DFT results

NaLiScCl5 (C2/c)
functional: r2SCAN+rVV10 shifted to the HSE06 gap
photon energy at which the direct absorption coefficient reaches 1 μm⁻¹: 5.35 eV
computed absorption onset energy minus bandgap: 0.09 eV
photon energy at which the direct absorption coefficient reaches 10 μm⁻¹: 5.52 eV
589 nm absorption coefficient due to k-conserving transitions: 0.00 per μm
ideal solar cell efficiency for a 0.5 μm thick absorber with direct absorption only: 0.0 %

V5Mo2Ir (I4/mmm)
functional: DFT-r2SCAN
C11: 458 GPa
C12: 137 GPa
C13: 149 GPa
C33: 440 GPa
C44: 82.7 GPa
C66: 83.4 GPa